crystal  symmetry  case  theory  remark  result
A-type La$_2$O$_3$  -  $\mathrm{N_{O}}$-$\mathrm{Hf_{La}}$ pair, charge +1, spin 1/2, on the O site with 6 La at a mean 2.73 Å, about C1 symmetry, nucleus: La with 6 O at 2.36 to 2.71 Å and 1 N at 2.75 Å, 2.75 Å from the atom with the most spin  PBEsol on HSE06 geometries  this charge is never the stable one  net spin on the atom (in its Voronoi cell) -0.002 electrons
4H-SiC  P63mc  B on C's site next to P on C's site, 4H polytype, charge +1, spin 1/2, on the quasi-cubic site of C and the quasi-cubic site of C, about C1 symmetry, nucleus: Si with 3 C at 1.87 to 1.88 Å and 1 B at 2.01 Å, 2.01 Å from the atom with the most spin  HSE06 hybrid DFT  -  net spin on the atom (in its Voronoi cell) 0.112 electrons; net s spin on the atom (in its PAW sphere) 0.006 electrons; net p spin on the atom (in its PAW sphere) 0.063 electrons; net d spin on the atom (in its PAW sphere) 0.015 electrons
monoclinic HfO$_2$  P2$_1$/c, no. 14  $\mathrm{W_{Hf}}$-$\mathrm{Al_{Hf}}$ pair, charge -2, spin 3/2, about C1 symmetry, nucleus: Hf with 7 O at 1.99 to 2.29 Å, 3.83 Å from the atom with the most spin  r²SCAN on HSE06 geometries  -  net spin on the atom (in its Voronoi cell) 0.034 electrons
cubic Y$_2$O$_3$  Ia$\bar{3}$, no. 206  $\mathrm{Si_{Y}}$-$\mathrm{Al_{Y}}$ pair, charge 0, spin 1/2, on the Y site with 6 O at a mean 2.28 Å and the Y site with 6 O at a mean 2.28 Å, about C1 symmetry, nucleus: Y with 6 O at 2.20 to 2.72 Å, with the most spin  r²SCAN on HSE06 geometries  this charge is never the stable one  net spin on the atom (in its Voronoi cell) 0.241 electrons